Computed values

Task: estimate the PBE0-D3(BJ)//ωB97X-D3(BJ) result for the gas-phase protolysis Ta(OH)2I3 + H2O → Ta(OH)3I2 + HI (remark: the same calculation in ωB97M-V missed its lab check on transition metals' reaction enthalpies).
Answer: heat of reaction ΔH at 298 K -3.5 kJ mol⁻¹

Task: estimate the ωB97M-V//ωB97X-D3(BJ) result for the gas-phase ligand exchange Pt(acac)2 + SiH(CH3)3 → PtH(acac) + Si(CH3)3(OC(CH3)(CHC(CH3)(O))) (acac: acetylacetonate) (remark: not checked against measurements).
Answer: heat of reaction ΔH at 298 K 101.5 kJ mol⁻¹, free enthalpy of reaction ΔrG at 100 °C and 1 bar 73.6 kJ mol⁻¹, free enthalpy of reaction ΔrG at 200 °C and 1 bar 66.8 kJ mol⁻¹, free enthalpy of reaction ΔrG at 300 °C and 1 bar 60.0 kJ mol⁻¹ and free enthalpy of reaction ΔrG at 400 °C and 1 bar 53.3 kJ mol⁻¹

Q: What does PW6B95-D3(BJ)//ωB97X-D3(BJ) give for the vapor-phase conversion of Ga(CH3)3 and NH2 into Ga(CH2)(CH3)2 and NH3 by an abstraction mechanism?
A: The heat of reaction ΔH at 298 K is -30.6 kJ mol⁻¹.

Q: What does CCSD(T)//ωB97X-D3(BJ) give for the homogeneous gas reaction in which TaH3Cl2 and BH3 swap ligands to yield TaH4Cl and BH2Cl (remark: not checked against measurements)?
A: The heat of reaction ΔH at 298 K is 119.0 kJ mol⁻¹.

Task: estimate the r2SCAN-D4//ωB97X-D3(BJ) result for the homogeneous gas reaction in which NbH3Cl2 and AlH3 swap ligands to yield NbH4Cl and AlH2Cl (remark: not checked against measurements).
Answer: heat of reaction ΔH at 298 K 51.0 kJ mol⁻¹

Task: estimate the r2SCAN-D4//ωB97X-D3(BJ) result for the gas-phase ligand exchange SiH(N(CH3)2)3 + SiH2Cl2 → SiHCl(N(CH3)2)2 + SiH2ClN(CH3)2 (remark: not checked against measurements).
Answer: heat of reaction ΔH at 298 K -21.9 kJ mol⁻¹

Q: What does PW6B95-D3(BJ)//ωB97X-D3(BJ) give for the ligand exchange Co(acac)2 + SiH2I2 → Co(acac)I + SiH2IOC(CH3)(CHC(CH3)(O)) in the gas phase (acac: acetylacetonate) (remark: not checked against measurements)?
A: The heat of reaction ΔH at 298 K is 18.6 kJ mol⁻¹.

Q: What does r2SCAN-D4//ωB97X-D3(BJ) give for the formation of CoH2(SiH3)(PF3)3 from CoH(PF3)3 and SiH4 by gas-phase oxidative addition (remark: the same calculation in ωB97M-V missed its lab check on transition metals' reaction enthalpies)?
A: The heat of reaction ΔH at 298 K is -134.5 kJ mol⁻¹.

Q: What does PW6B95-D3(BJ)//ωB97X-D3(BJ) give for the gas-phase oxidative addition Ru(C2H5)Cp(CO) + HF → RuH(C2H5)CpF(CO) (remark: the same calculation in ωB97M-V missed its lab check on transition metals' reaction enthalpies; a species has a lower, rearranged form; the path may end in a higher isomer of the product)?
A: The heat of reaction ΔH at 298 K is 37.1 kJ mol⁻¹.

Task: estimate the PW6B95-D3(BJ)//ωB97X-D3(BJ) result for the homogeneous gas reaction in which Hf(CH3)F3 and Al(CH3)3 swap ligands to yield Hf(CH3)2F2 and Al(CH3)2F (remark: not checked against measurements).
Answer: heat of reaction ΔH at 298 K 23.6 kJ mol⁻¹

Task: estimate the PW6B95-D3(BJ)//ωB97X-D3(BJ) result for Pt(CH3)2(cod) + SiHCl3 → Pt(SiCl3)(CH3)(cod) + CH4 (silylation, gas phase) (cod: 1,5-cyclooctadiene) (remark: not checked against measurements).
Answer: heat of reaction ΔH at 298 K -141.2 kJ mol⁻¹

Q: What does PBE0-D3(BJ)//ωB97X-D3(BJ) give for the gas-phase ligand exchange SnCl2 + Al(C2H5)3 → Sn(C2H5)Cl + Al(C2H5)2Cl (remark: not checked against measurements)?
A: The heat of reaction ΔH at 298 K is -19.8 kJ mol⁻¹.

Task: estimate the r2SCAN-D4//ωB97X-D3(BJ) result for the gas-phase protolysis NbH3Cp2 + HCl → NbH3CpCl + CpH (remark: the same calculation in ωB97M-V missed its lab check on transition metals' reaction enthalpies).
Answer: heat of reaction ΔH at 298 K 72.4 kJ mol⁻¹

Q: What does PBE0-D3(BJ)//ωB97X-D3(BJ) give for the gas-phase ligand exchange TaH3Br2 + AlH3 → TaH4Br + AlH2Br (remark: not checked against measurements)?
A: The heat of reaction ΔH at 298 K is 45.5 kJ mol⁻¹.

Task: estimate the CCSD(T)//ωB97X-D3(BJ) result for the gas-phase ligand exchange AlH(C2H5)2 + AlH3 → AlH2(C2H5) + AlH2(C2H5) (remark: not checked against measurements).
Answer: heat of reaction ΔH at 298 K 0.7 kJ mol⁻¹

Q: What does CCSD(T)//ωB97X-D3(BJ) give for the homogeneous gas reaction in which NbH2F3 and SiH4 swap ligands to yield NbH3F2 and SiH3F (remark: not checked against measurements)?
A: The heat of reaction ΔH at 298 K is -8.2 kJ mol⁻¹.

Q: What does CCSD(T)//ωB97X-D3(BJ) give for the gas-phase reaction MoO(CH3O)Cl3 + CH3OH → MoO(CH3O)2Cl2 + HCl (remark: the same calculation in ωB97M-V missed its lab check on transition metals' reaction enthalpies)?
A: The heat of reaction ΔH at 298 K is -30.5 kJ mol⁻¹.

Task: estimate the PW6B95-D3(BJ)//ωB97X-D3(BJ) result for the formation of Rh(SiH3)2Cl3 from RhCl3 and Si2H6 by gas-phase oxidative addition (remark: the same calculation in ωB97M-V missed its lab check on transition metals' reaction enthalpies; a ground state's spin is unsure; a species has a lower, rearranged form; an atom bridges the metal and another atom in the product; a species is a high-lying triplet, not what would really form).
Answer: heat of reaction ΔH at 298 K -116.2 kJ mol⁻¹

Q: What does PBE0-D3(BJ)//ωB97X-D3(BJ) give for the gas-phase abstraction MoH2(EtCp)2 + OH → MoH2(cyclo[C(CH2CH2)CHCHCHCH])(EtCp) + H2O (remark: the same calculation in ωB97M-V missed its lab check on transition metals' reaction enthalpies)?
A: The heat of reaction ΔH at 298 K is -68.6 kJ mol⁻¹.

Task: estimate the PBE0-D3(BJ)//ωB97X-D3(BJ) result for the homogeneous gas reaction in which WO(CH3)F3 and Al(CH3)3 swap ligands to yield WO(CH3)2F2 and Al(CH3)2F (remark: not checked against measurements).
Answer: heat of reaction ΔH at 298 K -52.5 kJ mol⁻¹

Q: What does ωB97M-V//ωB97X-D3(BJ) give for the gas-phase abstraction SiF4 + GeH3 → SiF3 + GeH3F?
A: The heat of reaction ΔH at 298 K is 156.6 kJ mol⁻¹, the free enthalpy of reaction ΔrG at 100 °C and 1 bar is 148.6 kJ mol⁻¹, the free enthalpy of reaction ΔrG at 200 °C and 1 bar is 146.5 kJ mol⁻¹, the free enthalpy of reaction ΔrG at 300 °C and 1 bar is 144.5 kJ mol⁻¹ and the free enthalpy of reaction ΔrG at 400 °C and 1 bar is 142.5 kJ mol⁻¹.

Task: estimate the CCSD(T)//ωB97X-D3(BJ) result for the gas-phase protolysis Ta(CH3)2Cl3 + HCl → Ta(CH3)Cl4 + CH4 (remark: the same calculation in ωB97M-V missed its lab check on transition metals' reaction enthalpies).
Answer: heat of reaction ΔH at 298 K -137.9 kJ mol⁻¹

Q: What does PBE0-D3(BJ)//ωB97X-D3(BJ) give for the gas-phase ligand exchange Ni(dmap)2 + AlH3 → NiH(dmap) + AlH2(dmap) (dmap: 1-dimethylamino-2-propoxide) (remark: not checked against measurements)?
A: The heat of reaction ΔH at 298 K is -73.0 kJ mol⁻¹.

Task: estimate the PBE0-D3(BJ)//ωB97X-D3(BJ) result for the homogeneous gas reaction in which TaH2Cl3 and SiH4 swap ligands to yield TaH3Cl2 and SiH3Cl (remark: not checked against measurements).
Answer: heat of reaction ΔH at 298 K 65.0 kJ mol⁻¹